First-principles data

According to r2SCAN+rVV10 with HSE06 band edges, tetragonal AlInAs₂ (100) [zincblende (110)] contacted by tetragonal NbP (001), coincidence cell 4 (remark: this method failed a lab check: a barrier's change between two metals on one substrate) has an electron barrier of 0.748 eV and a hole barrier of 0.650 eV.

According to r2SCAN+rVV10 with HSE06 band edges, cubic GaN (110) contacted by tetragonal MnAl (201) (remark: this method failed a lab check: a barrier's change between two metals on one substrate) has an electron barrier of 1.03 eV and a hole barrier of 1.98 eV.

According to r2SCAN+rVV10 with HSE06 band edges, ML WSe₂ supported on Sc (0001) (remark: the sheet didn't stay whole; this method failed a lab check: a barrier's change between two contacts, against spectra) has an electron barrier of 0.540 eV and a hole barrier of 1.21 eV.

According to r2SCAN+rVV10 with HSE06 band edges, cubic C (110) contacted by cubic YZn (110), coincidence cell 4 (remark: this method failed a lab check: a barrier's change between two metals on one substrate) has an electron barrier of 4.30 eV and a hole barrier of 1.00 eV.